Computed values

* hexagonal perovskite Ba₅Nb₄O₁₅, gallium atom occupying a niobium lattice site (Ga_Nb) (3-fold site), 1 in 4: r²SCAN ΔE_sub 8.06 eV
* TiCoNiZn (space group I-4m2), Mn substituting for Co, 1 in 8: HSE ΔE_sub 1.82 eV
* titanium nitride, chromium atom occupying a titanium lattice site (Cr_Ti), 1 in 16: PET-OMat-S (machine-learned potential) ΔE_sub 2.83 eV
* orthorhombic Fr₂ZnSe₂ (space group Ibam), gallium atom occupying a zinc lattice site (Ga_Zn), 1 in 6: HSE (remark: doubtful: it includes the strain energy of another functional's geometry) ΔE_sub 1.31 eV
* tetragonal HfFe₄Al₈ (space group I4/mmm), zinc atom occupying an aluminum lattice site (Zn_Al) (12-fold site), 1 in 32: MACE-MPA-0 (machine-learned potential) ΔE_sub 0.63 eV
* SbAs3Te6 (space group P21/m), S substituting for Sb, 1 in 4: DFT-LDA (remark: doubtful: it includes the strain energy of another functional's geometry) ΔE_sub 1.07 eV
* rhombohedral Mg₃Ag₄Al (space group R3̄m), zinc atom occupying an aluminum lattice site (Zn_Al), 1 in 4: DFT-LDA (remark: doubtful: it includes the strain energy of another functional's geometry) ΔE_sub 0.25 eV
* Ga5Al3Sb8 (space group Cm), Ge substituting for Al (site 2 of 3), 1 in 6: DFT-LDA (remark: doubtful: it includes the strain energy of another functional's geometry) ΔE_sub 0.92 eV
* tetragonal Sr₂Au₄Al₃Ge (space group P4̄m2), arsenic atom occupying a germanium lattice site (As_Ge), 1 in 4: r²SCAN+SOC (remark: doubtful: it includes the strain energy of another functional's geometry) ΔE_sub -0.02 eV
* Ni3In (space group P63/mmc), Pt substituting for Ni, 1 in 18: GGA-PBEsol ΔE_sub -0.39 eV
* monoclinic CaLa₂Ni₄Ga₂ (space group C2/m), manganese atom occupying a nickel lattice site (Mn_Ni) (4-fold site), 1 in 12: SOGGA (remark: doubtful: it includes the strain energy of another functional's geometry) ΔE_sub 1.30 eV
* α-zinc phosphide, ruthenium atom occupying a zinc lattice site (Ru_Zn) (site 3 of 3), 1 in 24: r²SCAN ΔE_sub 1.57 eV
* CuInTe2 (space group I-42d), Mo substituting for In, 1 in 8: PET-OMat-S (machine-learned potential) ΔE_sub 2.58 eV
* ZrAuGa (space group Pnma), Zn substituting for Ga, 1 in 8: BEEF-vdW (remark: doubtful: it includes the strain energy of another functional's geometry) ΔE_sub 1.23 eV
* stannite CZGS (space group I-42m, no. 121), substitutional B on the Zn site, substituted fraction x = 1/4: DFT-LDA (remark: doubtful: it includes the strain energy of another functional's geometry) ΔE_sub 1.82 eV
* fluorite-type PtSn₂ (space group Fm3̄m), tungsten atom occupying a tin lattice site (W_Sn), 1 in 16: MS2 (remark: doubtful: it includes the strain energy of another functional's geometry) ΔE_sub 2.56 eV